Pt9PdTi2 (P4/mmm) / DFT-r2SCAN / bulk modulus B 251 GPa
Cu2YLaO2S2 (P4mm) / r2SCAN shifted to the HSE06 gap / no(589 nm) 2.71 / index of refraction along c at a wavelength of 589 nm 2.54
YCeSe2 (R-3m) / r2SCAN+rVV10 / average Bader volume per Ce atom 22.6 Å³ / average Bader volume per Y atom 15.9 Å³ / average Bader volume per Se atom 31.3 Å³
KYbN4H8 (C2/c) / DFT-r2SCAN / E_f -0.56 eV per atom
CuPtNi (P4/nmm) / DFT-r2SCAN / reflectivity for light of wavelength 450 nm 61 % / reflectivity for light of wavelength 550 nm 66 % / reflectivity for light of wavelength 633 nm 69 % / reflectivity for light of wavelength 650 nm 69 %
Pu3CeNa3S8 (R-3m) / r2SCAN+rVV10 / distance between the nearest cerium and sulfur atoms 2.74 Å / distance between the nearest plutonium and sulfur atoms 2.79 Å / distance between the nearest sodium and sulfur atoms 2.92 Å
Ni2CuO4 (Fd-3m) / r2SCAN+U / volume-normalized absorption cross section of a small nanosphere in water (400–700 nm) 32 μm²/μm³ / volume-normalized absorption cross section of a small nanosphere in water (700–1350 nm) 16 μm²/μm³
Zn2Mg4ScY (P-4m2) / DFT-r2SCAN / bulk modulus B 54 GPa
TiCaNa2O4 (I-42m) / DFT-r2SCAN / electron density-of-states effective mass 0.70 m_0 / CB effective density of states at room temperature 1.5e+19 per cm³ / spacing of the two lowest CBs 1.14 eV / hole effective mass 12 m_0 / valence-band density-of-states effective mass 18 m_0 / valence-band effective DOS at room temperature 1.9e+21 per cm³
SnZnAu4 (P2/m) / DFT-r2SCAN / V/N 18.4 Å³ per atom
Zr2Ni2P3 (C2/m) / DFT-r2SCAN / volume-normalized absorption cross section of a small nanosphere in water (400–700 nm) 14 μm²/μm³ / volume-normalized absorption cross section of a small nanosphere in water (700–1350 nm) 5.6 μm²/μm³
GeP (P-3m1) / r2SCAN+rVV10 / absorptive part of the interband relative permittivity at 3 eV 23 / absorptive part of the interband relative permittivity at 5 eV 14
Au2PtCa4 (R-3m) / DFT-r2SCAN / absorptive part of the interband relative permittivity at 3 eV 7.7 / absorptive part of the interband relative permittivity at 5 eV 4.7
InSc3O2 (Pmmn) / DFT-r2SCAN / unscreened Drude plasma energy 1.73 eV / minimum unscreened plasma energy over polarizations 1.05 eV / position of the lowest plasmon resonance 9.26 eV / total solar absorptance of an opaque surface 52 % / daylight transmission at 10 nm thickness 25 % / width of the hyperbolic frequency range 0.00 eV
Sr2Pt2Sb (C2/c) / r2SCAN+rVV10 / shear modulus G 33.8 GPa / Young's modulus 88.4 GPa / Poisson's ratio σ 0.31 / density ρ 9.36 g/cm3 / K 76.3 GPa / universal elastic anisotropy (AU) 0.13
Sr4Ti5Si4O22 (C2/m) / r2SCAN shifted to the HSE06 gap / direct absorption edge (α = 1 μm⁻¹) 4.23 eV / calculated absorption threshold measured from the band-gap energy 0.64 eV / direct absorption edge (α = 10 μm⁻¹) 4.64 eV / direct absorption coefficient at 589 nm 0.00 per μm / η_max of an ideal 0.5 μm thick solar cell (direct transitions only) 0.1 %